Relaxed structures from a DFT study of these cases:
- bis(ethylcyclopentadienyl)ruthenium adsorbed on a full inhibitor layer of 1-octanethiol (bound by OctSH → C8H17S* + ½ H2; 5.7 per nm²) on bare Ru(0001)
- the reaction [C8H17S]* + Ru(EtCp)2 → EtCp* + [C8H17S]Ru(EtCp) (Ru(EtCp)2 = bis(ethylcyclopentadienyl)ruthenium) at a full inhibitor layer of 1-octanethiol (bound by OctSH → C8H17S* + ½ H2; 5.7 per nm²) on bare Ru(0001)
- the reaction Ru(EtCp)2 → C14H17Ru* + H* (by C-H scission; Ru(EtCp)2 = bis(ethylcyclopentadienyl)ruthenium) at a full inhibitor layer of 1-octanethiol (bound by OctSH → C8H17S* + ½ H2; 5.7 per nm²) on bare Ru(0001)
- bis(ethylcyclopentadienyl)ruthenium adsorbed on a full inhibitor layer of 1-octanethiol (bound by OctSH → C8H17S* + ½ H2; 5.7 per nm²), less one molecule per cell, on bare Ru(0001)
- the reaction Ru(EtCp)2 → C14H17Ru* + H* (by C-H scission; Ru(EtCp)2 = bis(ethylcyclopentadienyl)ruthenium) at a full inhibitor layer of 1-octanethiol (bound by OctSH → C8H17S* + ½ H2; 5.7 per nm²), less one molecule per cell, on bare Ru(0001)
- the reaction [C8H17S]* + Ru(EtCp)2 → EtCp* + [C8H17S]Ru(EtCp) (Ru(EtCp)2 = bis(ethylcyclopentadienyl)ruthenium) at a full inhibitor layer of 1-octanethiol (bound by OctSH → C8H17S* + ½ H2; 5.7 per nm²), less one molecule per cell, on bare Ru(0001)

They can include metastable forms and reference structures, such as a clean host or a free molecule. Learned potentials proposed many of the starting structures, and made any amorphous part.

A slab (C64H136Ru100S8), relaxed in r2SCAN+rVV10 with the first 50 atoms held:
308
Lattice="13.485 0 0 -6.7425 11.6784 0 0 0 32.5" pbc="T T F"
Ru 0 1.557 6
Ru 2.697 1.557 6
Ru 5.394 1.557 6
Ru 8.091 1.557 6
Ru 10.788 1.557 6
Ru -1.349 3.893 6
Ru 1.348 3.893 6
Ru 4.045 3.893 6
Ru 6.742 3.893 6
Ru 9.439 3.893 6
Ru -2.697 6.229 6
Ru 0 6.229 6
Ru 2.697 6.229 6
Ru 5.394 6.229 6
Ru 8.091 6.229 6
Ru -4.046 8.564 6
Ru -1.349 8.564 6
Ru 1.348 8.564 6
Ru 4.045 8.564 6
Ru 6.742 8.564 6
Ru -5.394 10.9 6
Ru -2.697 10.9 6
Ru 0 10.9 6
Ru 2.697 10.9 6
Ru 5.394 10.9 6
Ru 1.348 0.779 8.126
Ru 4.045 0.779 8.126
Ru 6.742 0.779 8.126
Ru 9.439 0.779 8.126
Ru 12.136 0.779 8.126
Ru 0 3.114 8.126
Ru 2.697 3.114 8.126
Ru 5.394 3.114 8.126
Ru 8.091 3.114 8.126
Ru 10.788 3.114 8.126
Ru -1.349 5.45 8.126
Ru 1.348 5.45 8.126
Ru 4.045 5.45 8.126
Ru 6.742 5.45 8.126
Ru 9.439 5.45 8.126
Ru -2.697 7.786 8.126
Ru 0 7.786 8.126
Ru 2.697 7.786 8.126
Ru 5.394 7.786 8.126
Ru 8.091 7.786 8.126
Ru -4.046 10.121 8.126
Ru -1.349 10.121 8.126
Ru 1.348 10.121 8.126
Ru 4.045 10.121 8.126
Ru 6.742 10.121 8.126
Ru 2.699 1.561 10.23
Ru 8.091 1.561 10.232
Ru 1.354 3.886 10.242
Ru 4.036 3.898 10.24
Ru 9.44 3.891 10.232
Ru 0.004 6.23 10.235
Ru 2.691 6.23 10.243
Ru 8.098 6.231 10.235
Ru 4.042 8.567 10.238
Ru 6.736 8.566 10.248
Ru -2.712 10.902 10.23
Ru -0.01 10.903 10.226
Ru 5.401 10.899 10.239
Ru 0.009 1.553 10.263
Ru 5.392 1.551 10.254
Ru 10.787 1.565 10.257
Ru -1.35 3.887 10.261
Ru 6.761 3.899 10.255
Ru -2.682 6.223 10.258
Ru 5.399 6.237 10.265
Ru 1.341 8.545 10.278
Ru -4.05 8.569 10.256
Ru -1.336 8.56 10.268
Ru -5.398 10.892 10.252
Ru 2.703 10.906 10.253
Ru 1.331 0.741 12.345
Ru 12.138 0.734 12.286
Ru 4.074 0.753 12.322
Ru 6.755 0.796 12.297
Ru 9.457 0.764 12.318
Ru -0.039 3.079 12.333
Ru 2.685 3.114 12.314
Ru 5.386 3.114 12.292
Ru 8.116 3.126 12.32
Ru 10.829 3.123 12.335
Ru -1.353 5.436 12.322
Ru 1.411 5.421 12.311
Ru 4.066 5.416 12.316
Ru 6.727 5.458 12.332
Ru 9.431 5.452 12.31
Ru -2.721 7.814 12.322
Ru 2.732 7.779 12.333
Ru 5.419 7.806 12.33
Ru 8.1 7.788 12.341
Ru -4.06 10.112 12.289
Ru -1.34 10.14 12.294
Ru 1.358 10.144 12.291
Ru 4.056 10.126 12.305
Ru 6.789 10.128 12.284
Ru -0.003 7.827 12.538
S 2.728 1.568 14.016
S 0.092 6.058 14.019
S 8.008 1.603 14.059
S 5.415 4.774 14.133
S 9.39 6.953 14.07
S 3.973 8.676 14.096
S -0.121 9.54 14.128
S -1.386 2.959 14.342
H 12.28 0.479 14.362
C 11.919 1.266 15.065
H 10.846 1.108 15.202
H 2.473 9.868 15.518
H 6.48 0.662 15.626
H 6.42 2.434 15.612
H 8.033 5.843 15.637
H 5.529 6.655 15.591
H -1.755 8.638 15.627
C 3.534 9.628 15.636
H -1.818 10.399 15.568
H 4.106 10.554 15.567
C 7.088 1.569 15.664
C 2.855 2.224 15.728
H 3.652 2.972 15.667
C 5.062 5.675 15.716
H 3.978 5.816 15.749
H 1.201 7.277 15.695
C -1.146 9.545 15.681
C 0.401 6.534 15.765
C 8.804 6.603 15.782
H 1.908 2.745 15.893
H -0.519 7.027 16.086
H 8.338 7.523 16.145
H 0.23 1.426 16.24
H -3.047 5.28 16.251
C 12.689 1.065 16.363
H 1.723 4.979 16.455
H 6.03 11.661 16.535
H 4.1 0.716 16.622
H 0.01 4.621 16.682
C 0.759 5.421 16.73
C 9.911 6.128 16.705
H 2.373 0.397 16.762
C 3.128 1.19 16.803
H 8.632 2.486 16.846
H 6.641 4.715 16.822
H -2.838 6.933 16.824
H 8.659 0.729 16.859
C 7.989 1.598 16.879
C 5.574 4.938 16.936
H 4.897 8.625 16.95
H 0.491 8.883 16.914
C 3.834 8.89 16.92
C -0.302 9.636 16.934
H 5.068 3.97 17.016
H 3.279 7.944 16.95
H 0.207 10.606 16.963
H -1.422 2.794 17.506
H 10.98 1.419 17.621
C 12.041 1.7 17.59
H 8.797 4.803 17.993
C 9.346 5.75 18.075
C 0.815 6.027 18.132
H 1.535 6.857 18.13
H -1.646 8.478 18.147
C 3.485 9.732 18.145
H 2.414 9.972 18.132
H 4.013 10.693 18.088
H 6.477 0.737 18.152
C 7.171 1.589 18.167
C 3.112 1.867 18.169
H 6.542 2.485 18.204
H 3.889 2.642 18.193
C 5.345 5.738 18.215
H 5.896 6.684 18.155
C -1.135 9.449 18.195
H -1.929 10.204 18.233
H 2.161 2.402 18.283
H 4.284 6.011 18.285
H -0.16 6.484 18.348
H 8.605 6.503 18.377
H 12.727 0.155 18.914
C 12.713 1.253 18.885
H 0.281 1.563 18.879
H -2.345 4.881 18.917
H 2.172 4.675 19.137
C -3.093 5.642 19.179
H -2.55 6.593 19.248
H 4.275 0.44 19.293
H 0.478 4.23 19.283
C 1.165 5.087 19.278
H 2.54 0.161 19.359
H 8.656 0.618 19.386
C 3.305 0.947 19.366
C 8.027 1.518 19.422
H 8.722 2.369 19.432
H 6.811 4.71 19.419
H 0.493 8.752 19.415
H 5.19 4.047 19.529
C 5.75 4.989 19.477
H 3.335 8.059 19.486
H 4.912 8.818 19.469
C 3.836 9.036 19.452
C -0.298 9.512 19.464
H 0.218 10.48 19.512
H 10.984 1.482 20.148
C 12.044 1.768 20.152
H -1.427 2.866 20.157
H 9.336 4.316 20.509
C 9.773 5.322 20.536
C 1.086 5.822 20.612
H 1.766 6.684 20.583
H 6.515 0.664 20.695
C 7.207 1.518 20.704
C 3.234 1.725 20.674
H 2.278 2.262 20.715
H 6.576 2.415 20.732
H 4.01 2.502 20.668
H 8.933 6.008 20.712
H 0.078 6.244 20.724
H 6.079 6.718 20.72
H -1.621 8.335 20.679
C -1.115 9.308 20.73
C 3.458 9.83 20.693
H 2.377 10.016 20.69
H 3.936 10.819 20.656
C 5.503 5.784 20.752
H 4.447 6.085 20.79
H -1.914 10.059 20.774
H 12.689 0.148 21.414
C 12.702 1.247 21.424
H 0.276 1.533 21.432
H -1.888 4.755 21.542
C -2.745 5.422 21.708
H 2.428 4.578 21.755
C 1.41 4.983 21.839
H -2.33 6.437 21.752
H 2.625 0.096 21.948
H 4.361 0.37 21.912
H 8.706 0.574 21.928
C 3.391 0.884 21.932
H 0.741 4.111 21.881
C 8.064 1.464 21.96
H 8.746 2.324 21.962
H 5.271 4.082 22.041
H 6.907 4.714 21.99
C 5.85 5.015 22.019
H 3.394 8.122 21.995
H 0.503 8.61 21.967
H 4.93 8.962 22.006
C 3.844 9.124 21.986
C -0.284 9.376 22.003
H 0.238 10.341 22.045
H 10.976 1.469 22.686
C 12.036 1.747 22.699
H -1.43 2.842 22.703
H 9.696 4.063 23
C 10.084 5.088 23.042
C 1.284 5.782 23.131
H 1.941 6.659 23.07
C 7.255 1.461 23.25
C 3.287 1.719 23.202
H 2.317 2.228 23.213
H 4.041 2.514 23.164
H 9.209 5.736 23.18
H 0.264 6.177 23.208
H -1.638 8.233 23.211
C 3.417 9.875 23.24
H 2.331 10.015 23.217
H 3.852 10.881 23.221
H 6.593 0.586 23.257
H 6.596 2.336 23.264
C 5.58 5.8 23.295
H 4.524 6.098 23.314
H 6.154 6.734 23.273
C -1.111 9.192 23.269
H -1.891 9.961 23.303
H 12.664 0.126 23.996
C 12.693 1.219 23.965
H 0.258 1.518 24.016
H -1.59 4.586 24.131
C -2.466 5.231 24.235
H 2.648 4.601 24.335
H -2.106 6.258 24.334
C 1.623 4.978 24.377
H 2.72 0.112 24.544
H 4.452 0.445 24.515
H 8.787 0.583 24.51
C 3.464 0.911 24.479
C 8.13 1.456 24.496
H 8.767 2.345 24.528
H 0.96 4.114 24.48
H 0.496 8.472 24.534
C -0.278 9.244 24.542
C 3.813 9.165 24.526
H 5.319 4.103 24.623
H 6.969 4.72 24.564
C 5.917 5.017 24.557
H 3.364 8.169 24.577
H 4.897 9.037 24.588
H 0.224 10.21 24.645
H 12.196 1.589 24.864
H 10.52 4.964 25.169
H 1.525 5.579 25.284
H 7.533 1.441 25.41
H 3.36 1.537 25.367
H -0.893 9.093 25.431
H 3.49 9.72 25.409
H 5.727 5.604 25.457

A slab (C78H154Ru101S8), relaxed in r2SCAN+rVV10 with the first 50 atoms held:
341
Lattice="13.485 0 0 -6.7425 11.6784 0 0 0 37.5" pbc="T T F"
Ru 0 1.557 6
Ru 2.697 1.557 6
Ru 5.394 1.557 6
Ru 8.091 1.557 6
Ru 10.788 1.557 6
Ru -1.349 3.893 6
Ru 1.348 3.893 6
Ru 4.045 3.893 6
Ru 6.742 3.893 6
Ru 9.439 3.893 6
Ru -2.697 6.229 6
Ru 0 6.229 6
Ru 2.697 6.229 6
Ru 5.394 6.229 6
Ru 8.091 6.229 6
Ru -4.046 8.564 6
Ru -1.349 8.564 6
Ru 1.348 8.564 6
Ru 4.045 8.564 6
Ru 6.742 8.564 6
Ru -5.394 10.9 6
Ru -2.697 10.9 6
Ru 0 10.9 6
Ru 2.697 10.9 6
Ru 5.394 10.9 6
Ru 1.348 0.779 8.126
Ru 4.045 0.779 8.126
Ru 6.742 0.779 8.126
Ru 9.439 0.779 8.126
Ru 12.136 0.779 8.126
Ru 0 3.114 8.126
Ru 2.697 3.114 8.126
Ru 5.394 3.114 8.126
Ru 8.091 3.114 8.126
Ru 10.788 3.114 8.126
Ru -1.349 5.45 8.126
Ru 1.348 5.45 8.126
Ru 4.045 5.45 8.126
Ru 6.742 5.45 8.126
Ru 9.439 5.45 8.126
Ru -2.697 7.786 8.126
Ru 0 7.786 8.126
Ru 2.697 7.786 8.126
Ru 5.394 7.786 8.126
Ru 8.091 7.786 8.126
Ru -4.046 10.121 8.126
Ru -1.349 10.121 8.126
Ru 1.348 10.121 8.126
Ru 4.045 10.121 8.126
Ru 6.742 10.121 8.126
Ru 2.698 1.561 10.229
Ru 8.089 1.561 10.239
Ru -1.352 3.902 10.247
Ru 4.045 3.897 10.229
Ru 6.755 3.89 10.248
Ru 9.442 3.905 10.242
Ru 0 6.228 10.227
Ru 2.682 6.238 10.239
Ru 5.392 6.23 10.239
Ru 8.101 6.227 10.245
Ru -4.039 8.566 10.23
Ru 4.038 8.57 10.234
Ru -5.407 10.895 10.235
Ru -0.005 10.904 10.241
Ru 5.402 10.9 10.235
Ru 0.002 1.548 10.252
Ru 5.397 1.548 10.262
Ru 10.788 1.561 10.257
Ru 1.36 3.902 10.259
Ru -2.693 6.236 10.257
Ru -1.341 8.548 10.295
Ru 1.338 8.548 10.277
Ru 6.745 8.57 10.252
Ru -2.708 10.898 10.257
Ru 2.712 10.908 10.257
Ru 1.364 0.77 12.315
Ru 4.066 0.764 12.315
Ru 6.746 0.801 12.33
Ru 9.456 0.767 12.319
Ru 12.144 0.797 12.324
Ru 0.005 3.091 12.298
Ru 2.701 3.115 12.309
Ru 5.376 3.129 12.299
Ru 8.115 3.108 12.304
Ru 10.802 3.12 12.316
Ru 1.404 5.434 12.332
Ru 4.065 5.412 12.282
Ru 9.436 5.415 12.298
Ru -1.356 5.454 12.303
Ru 6.725 5.465 12.301
Ru 2.749 7.791 12.328
Ru 5.407 7.785 12.292
Ru 8.062 7.765 12.287
Ru -4.042 10.094 12.322
Ru 1.368 10.134 12.298
Ru 4.069 10.147 12.317
Ru -1.34 10.152 12.316
Ru 6.751 10.164 12.293
Ru -2.749 7.801 12.36
Ru 0.009 7.807 12.588
S 0.001 5.997 14.037
S 2.621 1.617 14.065
S 8.011 1.647 14.09
S 12.085 2.34 14.135
S 5.404 4.688 14.11
S 4.044 8.653 14.062
S 0.015 9.57 14.077
C -5.293 9.298 14.324
H 8.964 5.132 14.378
C 8.007 7.859 14.433
C -3.884 9.595 14.443
C -3.192 8.299 14.535
C -4.172 7.265 14.561
H 7.404 10.014 14.578
H -2.876 5.6 14.846
H 7.089 7.388 14.765
H -3.517 10.507 14.897
C 9.56 5.857 14.993
H -2.216 8.165 14.974
H 4.025 6.254 15.328
H 2.706 9.921 15.536
H 12.569 0.515 15.622
H 10.84 0.894 15.589
H 1.623 3.141 15.612
H 7.453 3.394 15.62
H 3.577 4.568 15.636
C 4.417 5.265 15.577
C 11.84 1.329 15.679
C 1.984 2.115 15.732
C 7.43 2.309 15.728
C 3.298 9.019 15.712
H -1.706 11.017 15.703
H 6.384 2 15.806
H -0.745 4.725 15.85
C -0.407 5.766 15.823
H 1.121 1.472 15.919
H 2.621 8.183 15.907
C -0.221 9.484 15.915
H -1.275 6.4 16.026
H -0.821 8.598 16.133
H 0.765 9.348 16.359
C -0.902 10.75 16.396
H -0.19 11.576 16.358
C 9.164 5.613 16.454
H 3.889 2.603 16.622
H 1.596 5.463 16.572
H 8.092 5.751 16.602
H 7.725 8.617 16.631
H 9.418 4.59 16.747
H 6.043 6.04 16.729
H 4.956 10.033 16.653
C 3.011 1.982 16.837
H 9.279 2.233 16.811
C 5.267 5.271 16.829
C 0.687 6.012 16.844
H 8.34 0.758 16.929
H 3.369 0.947 16.872
C 8.257 1.853 16.912
C 12.018 2.161 16.934
H -0.488 2.653 16.905
H 5.791 4.313 16.918
H 0.954 7.074 16.859
C 4.274 9.2 16.856
H -5.192 11.221 16.922
H 11.278 2.971 16.956
H 4.896 8.304 16.966
H 9.693 6.306 17.114
C 7.802 9.143 17.569
H -2.255 9.84 17.742
C -5.402 10.534 17.728
C -1.455 10.634 17.812
H 2.941 10.401 18.043
H 12.645 0.5 18.149
H 2.064 3.406 18.149
C 4.469 5.517 18.102
H 3.968 6.492 18.056
C 3.481 9.449 18.138
H -1.957 11.57 18.065
C 11.921 1.323 18.205
C 2.393 2.36 18.179
C 7.642 2.353 18.218
H 7.611 3.449 18.198
H 0.066 4.497 18.241
H 3.671 4.77 18.173
C 0.17 5.588 18.22
H 2.704 8.676 18.225
H 10.932 0.852 18.265
H 1.476 1.773 18.314
H 6.595 2.019 18.272
H -0.841 5.991 18.348
Ru -3.898 9.261 18.703
H 0.498 10.759 18.699
C 7.639 8.571 18.877
H -0.27 9.194 18.905
C -0.462 10.273 18.911
H 7.404 7.542 19.093
C -5.335 10.813 19.124
H 6.157 6.172 19.249
H 4.197 2.781 19.289
C 5.347 5.442 19.344
H 3.672 1.111 19.378
C 3.307 2.145 19.378
H 9.422 2.208 19.421
H -0.307 2.591 19.407
H 5.837 4.461 19.383
H 2.009 5.594 19.361
C 1.01 6.041 19.407
H 1.159 7.128 19.355
S -2.582 7.641 19.441
C 4.291 9.458 19.426
H 5.039 10.259 19.399
H 8.386 0.796 19.502
C 8.374 1.893 19.471
C 12.182 2.135 19.469
H 11.478 2.978 19.52
H 4.856 8.52 19.508
H 1.637 0.086 19.573
C 7.863 9.601 19.854
H 9.018 6.285 20.146
H -2.94 5.394 20.198
H -2.076 10.586 20.289
C -0.98 10.708 20.282
H 5.942 0.106 20.41
C -3.416 6.351 20.439
C 4.604 5.681 20.646
H 4.038 6.619 20.589
H 2.627 8.82 20.617
C 3.384 9.616 20.639
H 2.827 10.559 20.551
H 12.819 0.496 20.705
C 12.09 1.317 20.749
H 6.659 2.271 20.716
C 2.611 2.417 20.705
H 2.213 3.44 20.712
H 0.098 4.625 20.75
C 0.343 5.695 20.733
H 11.104 0.839 20.807
H 1.729 1.766 20.792
C 7.746 2.424 20.754
H 7.896 3.511 20.812
H 3.856 4.891 20.778
H -0.613 6.226 20.779
C 7.722 9.456 21.331
H -0.723 8.888 21.372
H 0.675 9.95 21.45
C -0.421 9.94 21.47
H 7.813 8.394 21.586
H 6.704 9.747 21.607
H 6.224 6.55 21.765
H 8.178 0.673 21.915
H 3.953 1.2 21.867
C 3.506 2.201 21.917
H 4.347 2.907 21.883
H 6.13 4.802 21.886
C 5.517 5.713 21.863
C -3.262 6.656 21.921
H 1.499 7.085 21.905
H -3.746 9.986 21.866
H -4.871 11.343 21.929
C 8.293 1.762 22.011
C -1.154 2.141 22.008
H -0.162 2.609 21.955
H 11.613 2.972 22.042
H 2.087 5.438 21.975
C 1.171 6.039 21.965
H 4.701 8.664 22.049
C 4.102 9.582 21.98
H 4.809 10.417 22.037
H 9.372 1.946 22.087
H -2.194 6.752 22.142
H -3.698 7.636 22.137
C -4.763 10.275 22.133
H 9.956 4.605 22.527
H -1.999 10.653 22.742
H 8.528 5.601 22.751
C 9.622 5.602 22.843
C -0.916 10.499 22.8
H -0.486 11.495 22.953
H 4.119 6.729 23.144
H 2.434 8.833 23.097
H 2.567 10.579 23.102
H 6.525 2.106 23.181
C 2.765 2.356 23.239
C 4.757 5.839 23.176
C 3.155 9.655 23.168
H -4.9 10.126 23.206
H 12.949 0.507 23.26
H 11.236 0.865 23.343
C 12.226 1.333 23.294
H 1.95 1.624 23.279
C 7.609 2.23 23.288
H 2.282 3.342 23.269
H -0.009 4.81 23.277
H 4.073 4.988 23.269
C 0.41 5.824 23.267
H -0.447 6.503 23.286
H 7.781 3.305 23.41
H -1.106 8.64 23.893
C -0.606 9.607 23.994
H 0.466 9.416 24.082
C 10.028 5.825 24.296
H 6.37 6.73 24.323
H 4.15 1.2 24.44
H -2.361 5.824 24.352
C 5.67 5.892 24.391
H 7.839 0.423 24.469
C 8.089 1.486 24.527
C -1.022 2.172 24.543
C 3.669 2.182 24.452
H -0.013 2.593 24.548
H 4.463 2.934 24.461
H 6.261 4.975 24.469
C 1.251 6.046 24.516
H 1.686 7.049 24.524
C 3.87 9.596 24.511
H 9.175 1.559 24.635
H -1.724 3.01 24.588
H 2.076 5.332 24.574
H -3.774 6.825 24.618
H 4.432 8.664 24.614
H 4.58 10.421 24.613
H 9.69 3.781 24.843
H -0.941 10.058 24.931
C 9.488 4.776 25.255
H 8.397 4.857 25.32
H 5.103 6.004 25.318
H 3.168 9.655 25.345
H 7.639 1.885 25.439
H 3.113 2.273 25.387
H 0.653 5.937 25.424
H 12.341 1.586 25.456
H -2.302 4.793 26.573
C 10.09 4.861 26.65
H 9.804 2.792 27.138
H 9.876 5.845 27.086
C 9.588 3.769 27.586
H 8.496 3.832 27.66
H 11.294 3.759 28.921
C 10.206 3.848 28.974
H 9.977 4.804 29.451
H 9.839 3.054 29.626

A slab (C63H128Ru100S7), relaxed in r2SCAN+rVV10 with the first 50 atoms held:
298
Lattice="13.485 0 0 -6.7425 11.6784 0 0 0 37.5" pbc="T T F"
Ru 0 1.557 6
Ru 2.697 1.557 6
Ru 5.394 1.557 6
Ru 8.091 1.557 6
Ru 10.788 1.557 6
Ru -1.349 3.893 6
Ru 1.348 3.893 6
Ru 4.045 3.893 6
Ru 6.742 3.893 6
Ru 9.439 3.893 6
Ru -2.697 6.229 6
Ru 0 6.229 6
Ru 2.697 6.229 6
Ru 5.394 6.229 6
Ru 8.091 6.229 6
Ru -4.046 8.564 6
Ru -1.349 8.564 6
Ru 1.348 8.564 6
Ru 4.045 8.564 6
Ru 6.742 8.564 6
Ru -5.394 10.9 6
Ru -2.697 10.9 6
Ru 0 10.9 6
Ru 2.697 10.9 6
Ru 5.394 10.9 6
Ru 1.348 0.779 8.126
Ru 4.045 0.779 8.126
Ru 6.742 0.779 8.126
Ru 9.439 0.779 8.126
Ru 12.136 0.779 8.126
Ru 0 3.114 8.126
Ru 2.697 3.114 8.126
Ru 5.394 3.114 8.126
Ru 8.091 3.114 8.126
Ru 10.788 3.114 8.126
Ru -1.349 5.45 8.126
Ru 1.348 5.45 8.126
Ru 4.045 5.45 8.126
Ru 6.742 5.45 8.126
Ru 9.439 5.45 8.126
Ru -2.697 7.786 8.126
Ru 0 7.786 8.126
Ru 2.697 7.786 8.126
Ru 5.394 7.786 8.126
Ru 8.091 7.786 8.126
Ru -4.046 10.121 8.126
Ru -1.349 10.121 8.126
Ru 1.348 10.121 8.126
Ru 4.045 10.121 8.126
Ru 6.742 10.121 8.126
Ru 0.001 1.55 10.248
Ru 2.699 1.559 10.227
Ru 8.09 1.56 10.235
Ru -1.351 3.902 10.245
Ru 4.043 3.895 10.238
Ru 6.754 3.892 10.249
Ru 9.442 3.907 10.239
Ru 0.002 6.228 10.222
Ru 2.683 6.238 10.241
Ru 5.394 6.229 10.241
Ru 8.102 6.229 10.25
Ru -4.043 8.563 10.237
Ru 4.039 8.569 10.233
Ru -5.407 10.898 10.234
Ru -0.005 10.904 10.238
Ru 5.402 10.898 10.235
Ru 5.401 1.549 10.257
Ru 10.788 1.56 10.255
Ru 1.36 3.901 10.262
Ru -2.696 6.238 10.252
Ru -1.343 8.546 10.301
Ru 1.338 8.547 10.277
Ru 6.75 8.565 10.259
Ru -2.704 10.895 10.256
Ru 2.714 10.909 10.253
Ru 1.366 0.769 12.31
Ru 4.063 0.763 12.315
Ru 6.745 0.799 12.321
Ru 9.456 0.768 12.319
Ru 12.147 0.796 12.323
Ru 0.001 3.09 12.299
Ru 2.696 3.128 12.322
Ru 5.379 3.126 12.298
Ru 8.117 3.125 12.305
Ru 10.797 3.132 12.316
Ru 1.402 5.434 12.331
Ru 4.068 5.414 12.287
Ru 9.441 5.417 12.286
Ru -1.367 5.456 12.296
Ru 6.731 5.463 12.308
Ru 2.745 7.789 12.329
Ru 5.409 7.786 12.294
Ru 8.066 7.762 12.32
Ru -4.045 10.094 12.321
Ru 1.37 10.132 12.293
Ru 4.068 10.149 12.315
Ru -1.341 10.154 12.318
Ru 6.752 10.164 12.292
Ru -2.755 7.797 12.37
Ru 0.007 7.815 12.581
S 2.681 1.558 14.031
S -0.016 5.996 14.022
S 4.055 8.645 14.047
S 8.023 1.638 14.056
S 12.118 2.345 14.117
S 5.406 4.68 14.109
S 0.035 9.577 14.078
C -5.29 9.349 14.376
C -3.873 9.606 14.444
C 7.976 7.925 14.502
C -3.207 8.293 14.54
C 9.256 7.291 14.618
H 7.428 10.094 14.601
H 8.625 5.259 14.788
H -3.113 5.467 14.827
H 7.044 7.476 14.823
H -3.462 10.518 14.854
H -2.24 8.16 15.004
C 9.428 5.907 15.168
H 4.178 6.302 15.388
H 12.849 0.632 15.616
H 3.565 4.659 15.634
C 4.471 5.271 15.599
H 2.858 9.94 15.618
H 11.088 0.831 15.664
C 12.043 1.365 15.692
C 7.473 2.182 15.738
H 7.486 3.274 15.706
C 3.449 9.029 15.748
C 2.195 1.474 15.809
H 6.432 1.856 15.82
H -0.977 4.795 15.793
C -0.504 5.781 15.783
H -1.815 10.63 15.846
H 1.389 2.209 15.896
C -0.098 9.372 15.919
H 1.774 0.476 15.964
H -1.29 6.519 15.962
H 2.78 8.203 16.007
H -0.526 8.383 16.089
H 0.918 9.378 16.312
H 3.816 2.693 16.533
H 5.188 10.028 16.536
C -0.973 10.456 16.518
H 1.216 6.766 16.643
H -0.418 11.398 16.558
H 4.076 0.968 16.713
H 1.266 5.013 16.73
H 6.208 5.794 16.73
C 9.382 5.906 16.702
H 8.416 0.556 16.796
C 3.317 1.753 16.79
H 9.354 2.041 16.753
H -0.388 2.854 16.824
C 5.323 5.156 16.845
C 0.598 5.879 16.82
C 4.522 9.199 16.802
C 8.336 1.649 16.86
C -1.293 2.242 16.919
H 5.697 4.13 16.941
H 5.144 8.297 16.852
H 11.354 2.949 16.977
H 9.484 4.886 17.087
H 8.437 6.316 17.067
H -3.295 6.51 17.123
H -2.026 9.133 17.85
C -1.494 10.092 17.906
H 4.134 6.528 18.022
H -0.386 0.703 18.112
C 4.581 5.531 18.121
H 3.314 10.408 18.111
C 12.278 1.427 18.203
C 2.757 1.82 18.208
C 7.758 2.056 18.211
H 7.615 3.144 18.225
C -0.026 5.941 18.213
C 3.855 9.453 18.152
H -2.248 10.833 18.2
H 11.362 0.834 18.326
H 6.754 1.621 18.316
H 2.059 2.666 18.27
H 3.741 4.839 18.269
H -0.728 5.105 18.327
H -0.635 6.853 18.284
H 3.084 8.685 18.312
H 2.152 0.922 18.396
H 0.267 9.197 18.803
C -0.425 10.03 18.992
H 0.183 10.944 18.95
H 4.423 2.828 19.149
H 6.293 6.243 19.21
H 4.467 1.083 19.295
C 3.792 1.948 19.319
H -0.052 2.854 19.327
H 1.562 4.994 19.321
C 5.499 5.494 19.335
H 1.679 6.743 19.269
H 5.539 10.242 19.252
H 8.839 0.584 19.363
C 8.611 1.657 19.407
H 9.576 2.177 19.354
C -0.984 2.285 19.442
H 6.011 4.523 19.369
C 0.965 5.914 19.369
H 5.342 8.501 19.382
C 4.789 9.449 19.354
H 11.7 3.032 19.52
H -1.637 8.981 20.431
C -1.027 9.893 20.384
H -1.726 10.726 20.547
H -0.131 0.717 20.638
H 4.252 6.68 20.633
H 3.482 10.586 20.627
C 12.561 1.471 20.726
C 3.128 2.04 20.686
C 7.928 1.978 20.729
H 2.502 2.943 20.718
H 7.619 3.032 20.726
C 4.784 5.72 20.657
C 0.264 5.995 20.719
H 3.236 8.857 20.713
C 4.018 9.628 20.655
H 11.623 0.912 20.842
H 2.436 1.195 20.804
H 7.001 1.395 20.805
H 4.009 4.953 20.782
H -0.454 5.168 20.797
H -0.332 6.916 20.76
H 0.645 9.002 21.42
H 0.651 10.755 21.424
C -0.008 9.881 21.515
H 6.476 6.481 21.749
H 4.799 2.887 21.759
H 9.152 0.68 21.937
H 4.697 1.141 21.853
C 4.09 2.056 21.865
H 9.694 2.347 21.901
H 0.273 2.845 21.877
H 6.282 4.744 21.853
H 1.805 5.035 21.877
C 5.723 5.689 21.855
C 1.203 5.953 21.916
H 1.921 6.782 21.854
H 5.416 8.613 21.939
C 4.87 9.565 21.914
H 5.631 10.353 21.886
C 8.795 1.719 21.952
C -0.683 2.311 21.973
H -1.456 3.087 22.046
C -0.663 9.885 22.891
H -1.339 9.026 22.971
H -1.299 10.775 22.976
H 3.486 10.654 23.138
H 0.084 0.702 23.169
C 3.369 2.167 23.202
H 7.656 3 23.244
H 2.78 3.094 23.208
C 5.005 5.842 23.188
C 0.467 6.015 23.248
H 4.432 6.776 23.185
H 3.268 8.922 23.187
C 4.035 9.706 23.179
H 11.846 0.967 23.345
H 7.196 1.314 23.325
H 2.641 1.351 23.286
C -0.677 1.486 23.253
C 8.063 1.981 23.261
H 4.265 5.04 23.289
H -0.244 5.183 23.301
H -0.135 6.93 23.281
H 0.953 8.959 24.001
C 0.339 9.862 24.036
H 1.016 10.718 23.979
H 5.043 2.951 24.336
H 6.686 6.631 24.308
H 4.86 1.202 24.444
C 4.308 2.145 24.399
H 0.552 2.817 24.444
H 6.512 4.883 24.418
C 5.954 5.822 24.378
H 2.112 6.798 24.43
H 9.361 0.793 24.534
C 8.949 1.805 24.486
C -0.42 2.32 24.5
H 9.794 2.498 24.459
H 1.981 5.043 24.462
C 1.399 5.969 24.451
H 5.378 8.686 24.54
C 4.853 9.64 24.461
H 5.603 10.433 24.487
H -1.18 3.097 24.616
H -0.156 9.891 25.008
H 3.766 2.259 25.339
H 5.42 5.933 25.324
H 4.222 9.747 25.346
H -0.431 1.708 25.404
H 8.399 1.984 25.412
H 0.848 6.026 25.391
